{"formula": "hydrogenated amorphous silicon nitride (SiN:H) with 20% H (modelled as Si44N62H26)", "case": "one Ar atom", "xc": "r2SCAN+rVV10", "remark": "not checked against measurements; the glass is a bond-switching model", "overall permeation barrier along the optimal minimum-energy path (MEP) through the glass, referenced to the isolated gas species (5-cell median) [eV]": 3.18, "ZPE-corrected permeation barrier (highest point on the lowest-barrier path through the glass, relative to the free gas, median of 5 cells) [eV]": 3.22, "median diffusion barrier over 5 cells (highest point on the lowest-barrier path through the glass, relative to the lowest-energy site) [eV]": 2.76, "E_top − E_site for diffusion, ZPE included (highest point of the easiest path through the glass above the lowest-energy site, 5-cell median) [eV]": 2.77}
{"formula": "parallel-stacked bilayer WS2 in AbA BcB registry", "case": "sites labeled bottom to top, uppercase for anions, carriers induced equally by top and bottom gates, Fermi-Dirac occupations at 300 K, frozen geometry", "xc": "rev-vdW-DF2", "remark": "not checked against measurements", "share of the conduction electrons in layer 1 from the bottom at n_2D = 0.3×10¹³ cm⁻²": 0.61, "share of the conduction electrons in layer 2 from the bottom at n_2D = 0.3×10¹³ cm⁻²": 0.39, "share of the conduction electrons in layer 1 from the bottom at n_2D = 1×10¹³ cm⁻²": 0.59, "share of the conduction electrons in layer 2 from the bottom at n_2D = 1×10¹³ cm⁻²": 0.41, "share of the conduction electrons in layer 1 from the bottom at n_2D = 3×10¹³ cm⁻²": 0.57, "share of the conduction electrons in layer 2 from the bottom at n_2D = 3×10¹³ cm⁻²": 0.43}
{"formula": "3C-SiC", "sg": "F-43m", "case": "Ca on Si's site, charge -1, 1 unpaired electron, no free-carrier scattering, 1e20 defects/cm³", "xc": "r2SCAN + T-matrix and Boltzmann transport", "remark": "this method missed its lab check on dopants that give free carriers; the defect's scattering is probably a little low; leaves out scattering by the defect's spin or reorientation; may not be converged in the phonon mesh", "drop in κ_lat at T = 300 K [%]": 56, "additional thermal resistivity at 300 K [m K/kW]": 2.5}
{"formula": "underdense amorphous InGaZnO4 of density 5.53 g/cm³", "case": "O atom (bonded to 2 In and 1 Zn at 1.97 to 2.09 Å), no defects, quench #1", "xc": "r2SCAN with semicore states", "remark": "such values missed their lab check; a learned potential made the glass", "C_Q(¹⁷O) [MHz]": 4.22}
{"formula": "aqueous cleavage of the Si-H bond of Si-H on the dimer of a nine-atom cage cut from Si(100) and capped with H (a cluster model of silicon) by F⁻", "case": "1 M etchant, 3 more waters treated explicitly, associative channel", "xc": "ωB97M-V/C-PCM//B3LYP-D4", "remark": "this method missed its lab check; the change with temperature is unreliable; B3LYP-D4 and ωB97M-V disagree, so the saddle may be misplaced; a lower path may exist", "lg(k/s⁻¹) per bond from Eyring theory at 80 °C and c(etchant) = 1 mol/L": -10.0}
{"formula": "amorphous InZnO_x (In/Zn = 5/1)", "case": "Zn atom (neighbours O at 1.89, 1.90 and 2.12 Å; nearest metal In at 2.88 Å; 1.79 Å from the defect) at an O vacancy (charge +1; the missing O was bonded to 1 In and 2 Zn; nearest metals Zn at 1.8 Å, In at 2.0 Å, Zn at 2.3 Å, In at 3.1 Å and In at 3.6 Å)", "xc": "LAK on r2SCAN geometries", "remark": "not checked against measurements; a learned potential made the glass; it may ionize in a larger cell; the isotropic part lacks core polarization; this form is never the stable one in HSE06", "⁶⁷Zn isotropic hf coupling [MHz]": 223, "⁶⁷Zn hyperfine tensor eigenvalue closest to zero [MHz]": 211, "intermediate-magnitude principal value of the ⁶⁷Zn hyperfine tensor [MHz]": 215, "⁶⁷Zn hyperfine principal value (largest in magnitude) [MHz]": 244}
{"formula": "wurtzite GaN with Gd on 8.33% of the cation sites", "case": "(0001) film at -3% biaxial strain, one quasi-random Ga44Gd4N48 cell, lowest unconstrained path found for polarization reversal in 48 formula units", "xc": "HSE06 on r2SCAN+rVV10 geometries", "remark": "not checked against measurements", "polarization switching barrier [meV per formula unit]": 97.8}
{"formula": "α-cristobalite SiO2(101) with a surface NH2 density of 4.9 nm⁻²", "case": "Cl atom (in Cl3Hf; bonded to Hf; one of 3 alike) of the adsorbed product of the step N-H* + HfCl4 → N-HfCl3* + HCl, surface coverage 0.61 nm⁻²", "xc": "r2SCAN ΔSCF on r2SCAN+rVV10 geometries", "remark": "not checked against measurements; one of several forms of this termination; the surface is metastable, as it has a lower form; the product may have lower forms", "Cl 2p3/2 XPS chemical shift referenced to the Cl atom bonded to Hf in the free HfCl4 molecule [eV]": -3.68, "Cl 2p3/2 XPS shift due to initial-state effects, relative to Hf-bound Cl in HfCl4 vapor [eV]": -2.96, "electronic relaxation part of the chlorine 2p3/2 XPS shift, referenced to Cl attached to Hf in HfCl4 vapour [eV]": -0.72}
{"formula": "atomic H adsorbed on hydroxylated hexagonal La2O3(0001), with 10.0 OH per nm²", "case": "coverage 0.83 per nm²", "xc": "RPBE-D3//r2SCAN+rVV10", "remark": "not checked against measurements; a self-trapped state could be lower; distant slab atoms move, so it may depend on the cell's size; one of several forms of this termination; the surface is metastable, as it has a lower form", "adsorption energy E_ads (negative = exothermic) [eV]": -0.93, "ΔE_ads relative to ½ H2(g) [eV]": 1.36}
{"formula": "Cu", "sg": "Fm-3m", "case": "kink in the B step (close-packed, with a triangular microfacet) on the (111) surface, unreconstructed, from the vicinal (9 11 5) surface with kinks 6.3 Å apart and terraces 7.3 Å wide", "xc": "GGA-PBEsol", "reduction in kink energy due to relaxation [meV]": 23, "number of missing neighbors within 3.03 Å per kink, in excess of those of the straight step": 1}
{"formula": "Ge", "case": "V_Ge-C_Ge, total magnetic moment 1 μB for q = -1 and 2 μB for q = -2", "xc": "HISS", "remark": "the spin is unsure; such barriers missed their lab check, and real ones can be far lower", "Marcus barrier for electron capture in charge state -1 [eV]": 0.30, "E_b (Marcus), hole capture, q = -2 [eV]": 0.43}
{"formula": "C dangling bond back-bonded to three Si atoms near the interface of SiO2 on the polar faces of 4H-SiC (model 2)", "case": "0.8 Å into the 4H-SiC from interface 2, the C face, (000-1), of 4H-SiC against SiO2, total charge 0, reaction: C• + H2 → C-H + H", "xc": "LC-ωPBE", "remark": "one path at one site in one model; the same calculation in HSE06 missed its lab check", "E_IS − E(DB⁰) − E(H2, gas) [eV]": 0.01, "energy at the top of the minimum-energy path relative to the unreacted neutral dangling bond and isolated H2 [eV]": 1.00, "final-state energy relative to the isolated neutral dangling bond and gas-phase H2 [eV]": 0.07, "reaction energy from isolated reactants to isolated products [eV]": 0.06}
{"formula": "Al", "sg": "Fm-3m, No. 225", "case": "freestanding NW (wire axis ∥ [100], D = 0.87 nm), 15 atoms/cell", "xc": "PBEsol on rescaled r2SCAN geometries", "remark": "not checked against measurements", "energy per atom relative to the bulk crystal at 0 K [eV atom⁻¹]": 0.587, "excess energy per unit nominal surface area at 0 K [J/m2]": 1.27}
{"formula": "amorphous Al2O3 surface with an OH density of 7.2 nm⁻²", "case": "reaction [C2H2N3]H* + MoCl5 → [C2H2N3]MoCl4* + HCl at a full inhibitor layer of 1,2,4-triazole (bound by triazole + OH* → C2H2N3* + H2O; 2.7 per nm²), less one molecule per cell,, lateral cell area: 1.11 nm²", "xc": "r2SCAN+rVV10", "remark": "an unconfirmed saddle; one patch of a glass that a learned potential made; the slab has a lower form", "transition-state Bader charge of the reacting H atom [e]": 0.46, "transition-state Bader charge of the reacting N atom [e]": -0.88, "transition-state Bader charge of the reacting Mo atom [e]": 2.10, "transition-state Bader charge of the reacting Cl atom [e]": -0.46}
{"formula": "rutile TiO2 with 4 Ta_Ti + 1 V_Ti per 16 f.u.", "case": "lowest-energy configuration in the search, zero-stress geometry, symmetry F222, a ≤ b along the parent rutile axes", "xc": "PBEsol on r2SCAN+rVV10 geometries", "remark": "not checked against measurements; the rutile cell can't hold a distortion that may lower it", "mean Born effective charge Z*_aa of O [e]": -3.00, "average Z*_bb(O) [e]": -3.00, "average Born effective charge of O along the c axis [e]": -3.47}
{"formula": "AlAs", "case": "Be_Al center, defect charge -1, concentration 1e20 cm⁻³, carrier-phonon scattering not included", "xc": "PBEsol (partly with r2SCAN force constants) + T-matrix and Boltzmann transport", "remark": "the same calculation in r2SCAN missed its lab check on dopants that give free carriers; the defect's scattering is probably a little low", "average phonon-defect scattering rate at 0.5 THz [ns⁻¹]": 0.0019, "average phonon-defect scattering rate at 1 THz [ns⁻¹]": 0.043, "average phonon-defect scattering rate at 1.5 THz [ns⁻¹]": 0.35, "average phonon-defect scattering rate at 2 THz [ns⁻¹]": 2.4, "average phonon-defect scattering rate at 3 THz [ns⁻¹]": 28, "average phonon-defect scattering rate at 4 THz [ns⁻¹]": 28}